First-principles data

Ca/Ti co-substituted wurtzite GaN with cation-site fractions of 8.33% Ca and 8.33% Ti, (0001) film, -2% biaxial strain, one Ga<sub>40</sub>Ca<sub>4</sub>Ti<sub>4</sub>N<sub>48</sub> SQS; HSE06 on r²SCAN+rVV10 geometries (remark: this method missed its lab check); computed VBM–CBM gap (counting any defect levels): 2.94 eV
P42/nmc tetragonal Hf<sub>0.25</sub>Zr<sub>0.75</sub>O<sub>2</sub>, Y on 12.5% of cation sites, compensating O vacancies on 3.12% of O sites, zero pressure, one Zr<sub>21</sub>Hf<sub>7</sub>Y<sub>4</sub>O<sub>62</sub> SQS; HSE06 (remark: not checked against measurements; the tetragonal cell is distorted, and is tetragonal only on average); computed VBM–CBM gap (counting any defect levels): 5.64 eV
rock salt GaN with In on 50% of the cation sites, stress-free, one quasi-random Ga24In24N48 cell; HSE06 on r²SCAN+rVV10 geometries (remark: this method missed its lab check); computed VBM–CBM gap (counting any defect levels): 1.65 eV
lanthanum-doped wurtzite Al<sub>0.67</sub>Sc<sub>0.33</sub>N (8.33% of cation sites), (0001) film, 0% biaxial strain, one Al<sub>28</sub>Sc<sub>16</sub>La<sub>4</sub>N<sub>48</sub> SQS; HSE06 on r²SCAN+rVV10 geometries (remark: this method missed its lab check); computed VBM–CBM gap (counting any defect levels): 3.81 eV
antipolar Pbca phase of ZrO<sub>2</sub> with Gd substituted on 6.25% of the cation sites and 1.56% of the O sites vacant for charge compensation, on a (111) polar-phase template at -1% epitaxial strain, in its own energetically favored orientation, one Zr<sub>30</sub>Gd<sub>2</sub>O<sub>63</sub> quasirandom configuration; HSE06 on r²SCAN+rVV10 geometries (remark: not checked against measurements; 4f levels left out); computed VBM–CBM gap (counting any defect levels): 4.86 eV
(Ba, H) co-doped anatase TiO<sub>2</sub> (1 Ba_Ti + 2 H_i in 16 f.u.), space group C2, fully optimized lattice, most stable atomic arrangement found; HSE06 on r²SCAN+rVV10 geometries (remark: not checked against measurements); computed VBM–CBM gap: 3.64 eV
bilayer of MoSSe (Se-Mo-S from the bottom) on MoSSe (S-Mo-Se from the bottom) in AbA BaB stacking, stacking notation starts at the bottom, capitals mark anions; HSE06 on r²SCAN+rVV10 geometries (remark: not checked against measurements); computed VBM–CBM gap: 1.86 eV
Mg/Nb co-doped zinc-blende GaN (16.7% Mg and 8.33% Nb, as fractions of cation sites), zero pressure, one Ga<sub>36</sub>Mg<sub>8</sub>Nb<sub>4</sub>N<sub>48</sub> SQS; HSE06 on r²SCAN+rVV10 geometries (remark: this method missed its lab check); computed VBM–CBM gap (counting any defect levels): 1.75 eV
P42/nmc tetragonal ZrO<sub>2</sub>, Mg on 3.12% of cation sites, compensating O vacancies on 1.56% of O sites, on a (001) polar-phase template at -3% epitaxial strain, in its own energetically favored orientation, one Zr<sub>31</sub>MgO<sub>63</sub> quasirandom configuration; LDA (remark: not checked against measurements); computed VBM–CBM gap (counting any defect levels): 3.83 eV
wurtzite AlN with Li on 16.7% of the cation sites and V on 16.7% of the cation sites, stress-free, one quasi-random Al32Li8V8N48 cell; HSE06 on r²SCAN+rVV10 geometries (remark: this method missed its lab check; a structure wasn't relaxed in its final electronic state; a structure has almost no gap, so the k-mesh may be too coarse); computed VBM–CBM gap (counting any defect levels): 0.66 eV
antiparallel bilayer of WSi2N4 on MoSi2N4 in AbBcBbA CbBaBbC stacking, stacking written from the bottom layer up, anion sites capitalized, lattice mismatch fully accommodated by strain; LDA (remark: not checked against measurements); computed VBM–CBM gap: 1.53 eV
rutile TiO2 with 2 Ga for Ti and 1 O vacancy in 24 formula units, lowest arrangement found, stress-free, space group Amm2; HSE06 on r²SCAN+rVV10 geometries (remark: not checked against measurements); computed VBM–CBM gap: 3.46 eV
(100) 180° domain wall in orthorhombic Pca21 HfO<sub>2</sub>, tetragonal pattern preserved, polar layers shifted by one half of the cell, strained -1% biaxially across the polar axis; r²SCAN+rVV10 (remark: not checked against measurements); computed VBM–CBM gap (of a single domain, on the supercell's k-mesh): 4.99 eV; computed VBM–CBM gap (with the walls, on the supercell's k-mesh): 4.90 eV; VBM energy measured from the VBM of a single domain: 0.05 eV; conduction band offset relative to a single domain: -0.04 eV
antipolar Pbca phase of Hf<sub>0.5</sub>Zr<sub>0.5</sub>O<sub>2</sub> with Al substituted on 12.5% of the cation sites and 3.12% of the O sites vacant for charge compensation, zero pressure, one Hf<sub>14</sub>Zr<sub>14</sub>Al<sub>4</sub>O<sub>62</sub> SQS; LDA (remark: not checked against measurements); computed VBM–CBM gap (counting any defect levels): 3.76 eV
GaN:Ca,Zr (8.33 and 8.33 cat%, respectively), layered hexagonal structure with the layers fixed flat, zero pressure, one Ga<sub>40</sub>Ca<sub>4</sub>Zr<sub>4</sub>N<sub>48</sub> SQS; PBEsol (remark: the same calculation in HSE06 missed its lab check); computed VBM–CBM gap (counting any defect levels): 1.20 eV
(010) 180° domain wall in orthorhombic Pca21 ZrO<sub>2</sub>, with the tetragonal pattern kept and the polar layers in register; r²SCAN+rVV10 (remark: not checked against measurements); computed VBM–CBM gap (of a single domain, on the supercell's k-mesh): 4.41 eV; computed VBM–CBM gap (with the walls, on the supercell's k-mesh): 4.38 eV; VBM energy measured from the VBM of a single domain: 0.06 eV; conduction band offset relative to a single domain: 0.04 eV
antipolar orthorhombic (Pbca) HfO2 with La on 12.5% of the cation sites and Mo on 6.25% of the cation sites, stress-free, one quasi-random Hf26La4Mo2O64 cell; HSE06 on r²SCAN+rVV10 geometries (remark: not checked against measurements); computed VBM–CBM gap (counting any defect levels): 2.96 eV
Y,Nb-codoped polar orthorhombic ZrO<sub>2</sub> (Pca2₁) with 6.25% Y and 6.25% Nb on the cation sites, (001)-oriented film at -2% epitaxial strain, biaxial, one Zr<sub>28</sub>Y<sub>2</sub>Nb<sub>2</sub>O<sub>64</sub> special quasirandom structure, uniform switching through the Pbcm phase, oxygen ions passing through the cation planes; HSE06 on r²SCAN+rVV10 geometries; computed VBM–CBM gap (at the transition state): 4.76 eV
tetragonal Sr<sub>2</sub>HfO<sub>4</sub> (space group P4<sub>2</sub>/ncm); DD-PBE0 on r²SCAN+rVV10 geometries; computed VBM–CBM gap: 6.12 eV
GaN:Be,Sn (16.7 and 16.7 cat%, respectively), layered hexagonal structure with the layers fixed flat, zero pressure, one Ga<sub>32</sub>Be<sub>8</sub>Sn<sub>8</sub>N<sub>48</sub> SQS; r2SCAN (remark: the same calculation in HSE06 missed its lab check); computed VBM–CBM gap (counting any defect levels): 0.76 eV
P42/nmc tetragonal ZrO<sub>2</sub>, Cr on 12.5% of cation sites, compensating O vacancies on 3.12% of O sites, zero pressure, one Zr<sub>28</sub>Cr<sub>4</sub>O<sub>62</sub> SQS; r2SCAN (remark: not checked against measurements; the tetragonal cell is distorted, and is tetragonal only on average); computed VBM–CBM gap (counting any defect levels): 1.58 eV
polar orthorhombic (Pca21) HfO2 with Lu on 18.8% of the cation sites and compensating vacancies on 4.69% of the O sites, stress-free, one quasi-random Hf26Lu6O61 cell; HSE06 on r²SCAN+rVV10 geometries (remark: not checked against measurements; the polar phase is strongly distorted; a more distorted form of the stress-free polar phase is lower); computed VBM–CBM gap (counting any defect levels): 5.67 eV
ZrO<sub>2</sub> with the monoclinic P21/c structure and 12.5% cationic substitution by Ce, zero pressure, one Zr<sub>28</sub>Ce<sub>4</sub>O<sub>64</sub> SQS; HSE06 (remark: not checked against measurements); computed VBM–CBM gap (counting any defect levels): 4.11 eV
magnesium-doped wurtzite ZnO (16.7% of cation sites), (0001) film, +1% biaxial strain, one Zn<sub>40</sub>Mg<sub>8</sub>O<sub>48</sub> SQS; HSE06 on r²SCAN+rVV10 geometries (remark: this method missed its lab check); computed VBM–CBM gap (counting any defect levels): 2.96 eV